Computed values

Task: estimate the PBEsol result for PdNiPt4Fe8 (Amm2).
Answer: D(E) averaged from about 0.4 eV below to about 0.4 eV above E_F 1.033 states/eV per atom, near-E_F spin polarization -9.14 %, largest on-site spin moment 2.739 μB and Fe4Pt2Ni–Fe4Pt2Pd mixing energy (I4mm endmembers as reference) 13.91 meV per atom

Q: What does LDA give for Zr5Ge3O (P6_3/mcm)?
A: The D(E) averaged from about 0.4 eV below to about 0.4 eV above E_F is 0.448 states/eV per atom.

Q: What does r²SCAN+SOC give for Rh3NbTi2 (P4/mmm)?
A: The D(E) averaged from about 0.4 eV below to about 0.4 eV above E_F is 0.914 states/eV per atom.

Task: estimate the HSEsol result for a neutral O interstitial defect in Cr4W (I4/m) (25-atom cell).
Answer: D(E) averaged from about 0.4 eV below to about 0.4 eV above E_F 0.506 states/eV per atom

Q: What does SG4 give for the (100) surface of IrIn3 (Pnma) (11.2 Å film)?
A: The D(E) averaged from about 0.4 eV below to about 0.4 eV above E_F is 0.480 states/eV per atom.

Task: estimate the r2SCAN result for Cu7MgAu6 (Amm2).
Answer: D(E) averaged from about 0.4 eV below to about 0.4 eV above E_F 0.283 states/eV per atom

Q: What does OFR2 give for In5Ni2Zr (C2/m)?
A: The D(E) averaged from about 0.4 eV below to about 0.4 eV above E_F is 0.377 states/eV per atom.

Task: estimate the r2SCAN result for Br substituting for Se (site 1 of 3) in Sc4SSe5 (C2/m) (1 in 15).
Answer: D(E) averaged from about 0.4 eV below to about 0.4 eV above E_F 0.083 states/eV per atom